amorphous In-Ga oxide (In:Ga = 1:2), Ga atom (bonded to 3 O and 1 H; to 4 O without the defect; 1.69 Å from the defect) at an O vacancy holding one H (charge +1; as H on metal; the missing O was bonded to 2 Ga; nearest metals Ga at 1.8 Å, Ga at 2.0 Å, Ga at 2.7 Å, In at 3.3 Å and In at 3.6 Å); LAK on r2SCAN geometries (remark: such values missed their lab check; a learned potential made the glass); quadrupole coupling C_Q of ⁷¹Ga -25.8 MHz
a-GaZnO (Ga:Zn = 5:1), Ga atom (bonded to 5 O; to 4 O without the defect; 3.61 Å from the defect) at interstitial H (charge +1; as a hydroxyl; nearest metals Ga at 2.3 Å, Ga at 2.4 Å, Ga at 2.7 Å, Ga at 2.9 Å and Ga at 3.1 Å); LAK on r2SCAN geometries (remark: such values missed their lab check; a learned potential made the glass); quadrupole coupling C_Q of ⁷¹Ga -17.2 MHz
a-In–Ga–Zn–O with cation ratio In:Ga:Zn = 1:4:1, Ga atom (bonded to 4 O at 1.81 to 1.87 Å), pristine, quenched model 3; HSE06 on r2SCAN geometries (remark: such values missed their lab check; a learned potential made the glass; the sign means little, as η is near 1); quadrupole coupling C_Q of ⁷¹Ga -11.5 MHz
amorphous Ga-Zn oxide (Ga:Zn = 2:1), Ga atom (bonded to 4 O; 4.00 Å from the defect) at interstitial H (charge -1; as H on metal; nearest metals Zn at 1.6 Å, Ga at 1.9 Å, Ga at 2.9 Å, Ga at 2.9 Å and Ga at 3.0 Å); LAK on r2SCAN geometries (remark: such values missed their lab check; a learned potential made the glass; usually not the lowest form at this charge); quadrupole coupling C_Q of ⁷¹Ga 20.6 MHz
Ga$_{2}$O$_{3}$ with an amorphous structure, Ga atom (bonded to 5 O; 2.51 Å from the defect) at interstitial H (charge +1; as a hydroxyl; nearest metals Ga at 2.3 Å, Ga at 2.4 Å, Ga at 2.4 Å, Ga at 2.5 Å and Ga at 2.9 Å); r2SCAN (remark: such values missed their lab check; a learned potential made the glass); quadrupole coupling C_Q of ⁷¹Ga -12.5 MHz; field-gradient asymmetry η 0.58
a-In–Ga–Zn–O with cation ratio In:Ga:Zn = 1:1:2, Ga atom (bonded to 4 O; 3.47 Å from the defect) at an O vacancy holding one H (charge +1; as H on metal; the missing O was bonded to 2 Ga and 1 Zn; nearest metals Ga at 1.7 Å, Zn at 2.1 Å, Ga at 2.4 Å, Zn at 3.5 Å and Zn at 3.6 Å); LAK on r2SCAN geometries (remark: such values missed their lab check; a learned potential made the glass); quadrupole coupling C_Q of ⁷¹Ga 12.6 MHz
a-InGaO (In:Ga = 1:5), Ga atom (neighbours O at 1.85, 1.93, 1.95 and 2.05 Å; H at 1.65 Å; nearest metal Ga at 2.85 Å; 1.65 Å from the defect) at an O vacancy with two H 4.0 and 5.8 Å away (charge +2; as one H on metal and a hydroxyl; the missing O was bonded to 3 Ga; the metals nearest to the vacant site are Ga at 2.1 Å, Ga at 2.2 Å, Ga at 2.6 Å, Ga at 2.8 Å and Ga at 3.0 Å); LAK on r2SCAN geometries (remark: such values missed their lab check; a learned potential made the glass; includes a lasting rearrangement of the glass); quadrupole coupling C_Q of ⁷¹Ga -16.0 MHz; field-gradient asymmetry η 0.79
amorphous In-Ga-Zn oxide (In:Ga:Zn = 3:2:1), Ga atom (bonded to 4 O; 2.43 Å from the defect) at interstitial H (charge +1; as a hydroxyl; nearest metals Ga at 2.2 Å, Ga at 2.4 Å, Zn at 2.5 Å, In at 3.0 Å and In at 3.0 Å); HSE06 on r2SCAN geometries (remark: such values missed their lab check; a learned potential made the glass); quadrupole coupling C_Q of ⁷¹Ga 14.6 MHz
amorphous In-Ga-Zn oxide (In:Ga:Zn = 1:3:2), Ga atom (bonded to 4 O; 3.72 Å from the defect) at an O vacancy (charge +2; the missing O was bonded to 1 In, 1 Ga and 2 Zn; nearest metals Ga at 1.9 Å, Zn at 2.3 Å, Zn at 2.3 Å, In at 2.8 Å and Zn at 3.4 Å); LAK on r2SCAN geometries (remark: such values missed their lab check; a learned potential made the glass); quadrupole coupling C_Q of ⁷¹Ga 6.9 MHz
InGaZnO$_{4}$ with an amorphous structure, Ga atom (bonded to 4 O; 3.45 Å from the defect) at interstitial H (charge -1; as a hydroxyl; nearest metals Ga at 2.6 Å, Ga at 2.7 Å, In at 2.9 Å, Ga at 3.0 Å and Ga at 3.4 Å); HSE06 on r2SCAN geometries (remark: such values missed their lab check; a learned potential made the glass; metals trap two of the electrons, and in HSE06 such forms are almost never as stable as charge +1; includes a lasting rearrangement of the glass); quadrupole coupling C_Q of ⁷¹Ga 30.5 MHz
a-GaZnO (Ga:Zn = 1:1), Ga atom (bonded to 5 O; 2.46 Å from the defect) at interstitial H (charge -1; as a hydroxyl; nearest metals Zn at 2.2 Å, Zn at 2.4 Å, Ga at 2.5 Å, Ga at 3.0 Å and Ga at 3.0 Å); LAK on r2SCAN geometries (remark: such values missed their lab check; a learned potential made the glass; metals trap two of the electrons; includes a lasting rearrangement of the glass); quadrupole coupling C_Q of ⁷¹Ga 24.1 MHz
a-InGaO (In:Ga = 1:1), Ga atom (bonded to 4 O; 3.45 Å from the defect) at an O vacancy (charge +2; the missing O was bonded to 1 In and 2 Ga; nearest metals In at 2.4 Å, Ga at 2.9 Å, In at 3.3 Å, Ga at 3.4 Å and Ga at 3.5 Å); r2SCAN (remark: such values missed their lab check; a learned potential made the glass; includes a lasting rearrangement of the glass); quadrupole coupling C_Q of ⁷¹Ga 11.1 MHz; field-gradient asymmetry η 0.06
a-In–Ga–Zn–O with cation ratio In:Ga:Zn = 2:3:1, Ga atom (bonded to 4 O; 2.38 Å from the defect) at an O vacancy holding one H (charge +1; as H on metal; the missing O was bonded to 1 In, 2 Ga and 1 Zn; nearest metals Ga at 2.0 Å, Zn at 2.1 Å, In at 2.3 Å, Ga at 2.4 Å and Ga at 3.4 Å); r2SCAN (remark: such values missed their lab check; a learned potential made the glass; includes a lasting rearrangement of the glass); quadrupole coupling C_Q of ⁷¹Ga -16.7 MHz; field-gradient asymmetry η 0.38
amorphous In-Ga-Zn oxide (In:Ga:Zn = 1:2:1), Ga atom (neighbours O at 1.92, 1.93, 1.98 and 2.06 Å; H at 1.66 Å; nearest metal Zn at 2.88 Å; 1.66 Å from the defect) at an O vacancy holding one H (charge +1; as H on metal; the missing O was bonded to 1 In, 1 Ga and 1 Zn; nearest metals Zn at 2.0 Å, Ga at 2.0 Å, In at 2.9 Å, Ga at 3.1 Å and Ga at 3.2 Å); r2SCAN (remark: such values missed their lab check; a learned potential made the glass); quadrupole coupling C_Q of ⁷¹Ga -10.0 MHz; field-gradient asymmetry η 0.39
a-InGaO (In:Ga = 2:1), Ga atom (bonded to 4 O at 1.86 to 1.89 Å), pristine, quenched model 7; HSE06 on r2SCAN geometries (remark: such values missed their lab check; a learned potential made the glass); quadrupole coupling C_Q of ⁷¹Ga -16.2 MHz